Calculated properties

crystal & space group & case & theory & result \\
\hline
WP & P63/mmc & started as NiAs type & optB88-vdW & density of states within about 0.2 eV of the Fermi level 0.400 states/eV per atom; mean Fermi velocity 6.516 10⁵ m/s; energy relative to the Pnma structure 41.72 meV/atom \\
MoTa2NbC4 & Pmmm & - & HISS & calculated band gap 0.0 eV \\
ZrAgSi & P-6m2 & - & LDA+SOC & density of states within about 0.2 eV of the Fermi level 0.527 states/eV per atom; mean Fermi velocity 2.781 10⁵ m/s \\
MgNiP & P4/nmm & - & PET-OMAD-S (machine-learned potential) & shear modulus (Hill average) 49.58 GPa; Young's modulus (Hill average) 128.6 GPa; elastic constant C11 168.1 GPa; elastic constant C12 60.05 GPa; elastic constant C13 78.08 GPa; elastic constant C33 186.1 GPa \\